Calculated properties

According to ωB97M-V//ωB97X-D3(BJ), gaseous InH2(OH2) (name: aquadihydridoindium) has an E(cation, optimized) − E(cation, neutral geometry) of -1.27 eV and a ΔE for relaxation of the anion from the neutral geometry to a weakly bound fragment complex of -0.99 eV.
At the ωB97M-V//ωB97X-D3(BJ) level, gaseous SeCl(NHMe) (name: chloro(methylamido)selenium) shows an E(cation, optimized) − E(cation, neutral geometry) of -0.50 eV.
According to ωB97M-V//ωB97X-D3(BJ), gaseous SnMe2(OMe)2 (name: dimethoxodimethyltin) has an E(cation, optimized) − E(cation, neutral geometry) of -0.78 eV.
According to ωB97M-V//ωB97X-D3(BJ), gaseous SiCl(SH) (name: chloro(sulfanyl)silicon) has an E(cation, optimized) − E(cation, neutral geometry) of -0.37 eV and an anion energy change on optimisation from the neutral molecule's geometry of -0.29 eV.
At the ωB97M-V//ωB97X-D3(BJ) level, gaseous LaCl3(SMe2) (name: trichloro(dimethyl sulfide)lanthanum) shows an E(cation, optimized) − E(cation, neutral geometry) of -1.46 eV and an anion energy change on optimisation from the neutral molecule's geometry of -0.56 eV.
According to ωB97M-V//ωB97X-D3(BJ), gaseous YI2(OH) (name: hydroxodiiodoyttrium) has a cation relaxation energy (E_rearranged − E_neutral geometry) of -0.90 eV and an anion energy change on optimisation from the neutral molecule's geometry of -0.14 eV.
At the ωB97M-V//ωB97X-D3(BJ) level, gaseous IrI(CO)2 (name: dicarbonyliodoiridium) shows an E(cation, optimized) − E(cation, neutral geometry) of -0.40 eV and an anion energy change on optimisation from the neutral molecule's geometry of -0.41 eV.
According to ωB97M-V//ωB97X-D3(BJ), gaseous BMe(OH) (name: hydroxo(methyl)boron) has an E(cation, optimized) − E(cation, neutral geometry) of -1.52 eV.
According to ωB97M-V//ωB97X-D3(BJ), gaseous AlH3(SMe2) (name: (dimethyl sulfide)trihydridoaluminium) has an E(cation, optimized) − E(cation, neutral geometry) of -1.09 eV.
At the ωB97M-V//ωB97X-D3(BJ) level, gaseous InMe3(OMe2) (name: (dimethyl ether)trimethylindium) shows an E(cation, optimized) − E(cation, neutral geometry) of -1.13 eV.
At the ωB97M-V//ωB97X-D3(BJ) level, gaseous TaCl4(dmae) (name: tetrachloro(2-dimethylaminoethoxo)tantalum) shows an E(cation, optimized) − E(cation, neutral geometry) of -0.96 eV and an anion energy change on optimisation from the neutral molecule's geometry of -0.30 eV.
At the ωB97M-V//ωB97X-D3(BJ) level, gaseous Mo(iPrCp) (name: (isopropylcyclopentadienyl)molybdenum) shows a cation relaxation energy (E_rearranged − E_neutral geometry) of -0.52 eV and an anion energy change on optimisation from the neutral molecule's geometry of -0.16 eV.